[DFT-PBEsol] TiNb₂Mo (110) surface [F-43m, No. 216], 9.1 Å thin film: DOS near E_F (about ±0.2 eV) = 1.296 states/eV per atom
[BEEF-vdW] RuNi₂Cu (110) surface [P4/mmm, No. 123], 5.4 Å thin film: DOS near E_F (about ±0.2 eV) = 1.340 states/eV per atom
[DFT-PBEsol] IrPd2Sn4 [R-3m], (10-11) surface, 10.8 Å film: DOS near E_F (about ±0.2 eV) = 0.512 states/eV per atom
[DFT (r2SCAN)] WTiO₄ (100) surface [P2₁2₁2, No. 18], 11.6 Å thin film: DOS near E_F (about ±0.2 eV) = 0.390 states/eV per atom
[vdW-DF-cx] TiCo, (001)-oriented slab, ~8 Å thick: DOS near E_F (about ±0.2 eV) = 0.889 states/eV per atom
[r2SCAN+rVV10] Cr₂InCl₆ (10-11) surface [P-31m, No. 162], 12.7 Å thin film: DOS near E_F (about ±0.2 eV) = 0.199 states/eV per atom, spin polarization near the Fermi level = 100 %, maximum spin magnetic moment on a single atom = 3.519 μ_B
[DFT-PBEsol] Co₂Pd₃ [R-3m, No. 166]: DOS near E_F (about ±0.2 eV) = 1.172 states/eV per atom, spin polarization near the Fermi level = -42.52 %, G_VRH = 84.08 GPa, Hill Young's modulus E_H = 222.9 GPa, C11 = 357.0 GPa, C12 = 150.8 GPa
[r2SCAN+SOC] Au₂InSn (100) surface [Pmmn, No. 59], 6.4 Å thin film (remark: doubtful): DOS near E_F (about ±0.2 eV) = 0.472 states/eV per atom